Calculated properties

With WC, we obtain for Ca4Mg2SSe5 [C2/m] (remark: doubtful: it includes the strain energy of another functional's geometry) an alloy formation enthalpy from the C2/m parent compounds Mg6SSe5 and Ca6SSe5 of 25.81 meV per atom.